DFT results

At the HSE06 ΔSCF on r²SCAN geometries level, an O atom (neighbours Ga at 1.89 Å (which has 4 O), In at 2.05 Å (5 O), In at 2.22 Å (5 O); 1.94 Å from the defect) at an O vacancy holding one H (charge -1; as H on metal; the missing O was bonded to 2 In and 1 Ga; nearest metals Ga at 2.1 Å, Ga at 2.3 Å, In at 2.6 Å, In at 2.8 Å and In at 3.5 Å) in InGaZnO₄ with an amorphous structure (remark: not checked against measurements; a learned potential made the glass; it may ionize in a larger cell; metals trap two of the electrons, and in HSE06 such forms are almost never as stable as charge +1; without the cell's charged background, about 0.2 eV higher per unit of positive charge) shows an O 1s core-level binding energy shift relative to the O average in the defect-free film of -0.06 eV.